AlB2-type YB2 (P6/mmm): theory against experiment

Density: calculated: DFT (r2SCAN) 5.04 g/cm³; DFT (PBE) 5.06 g/cm³; r2SCAN+rVV10 5.06 g/cm³; DFT (PBEsol) 5.173 g/cm³ | experiment: 5.05 g/cm³ (AlB2 type, calculated from lattice parameters); 5.07 g/cm³ (AlB2 type, X-ray density)